## amorphous InGaZnO4 of low density (5.53 g/cm³), O atom (bonded to 2 In, 1 Ga and 1 Zn; to 2 In and 1 Ga without the defect; 3.41 Å from the defect) at interstitial H (charge -1; as a hydroxyl; nearest metals Ga at 2.4 Å, In at 2.8 Å, In at 2.8 Å, Ga at 2.9 Å and Zn at 2.9 Å)
DFT (r2SCAN) results
remark: not checked against measurements; a learned potential made the glass; it may ionize in a larger cell; metals trap two of the electrons, and in HSE06 such forms are almost never as stable as charge +1; includes a lasting rearrangement of the glass; without the cell's charged background, about 0.2 eV higher per unit of positive charge; with the core hole its sign may differ
ΔE<sub>B</sub>(O 1s, initial state) with respect to the pristine-film O average: -0.06 eV
change in the atom's initial-state O 1s binding energy on introducing the defect: 0.20 eV